{"formula": "Pt₂CuAgGa₄", "sg": "Pm", "xc": "GGA-PBEsol", "mean atomic volume [Å³/atom]": 15.7}